Computed values

When Li4Ba2Ca2Sb3As in #8 is calculated with SCAN+rVV10 (remark: doubtful: it includes the strain energy of another functional's geometry), the energy of mixing from Li2BaCaAs2 and Li2BaCaSb2 in the P-3m1 structure is 11.58 meV/atom.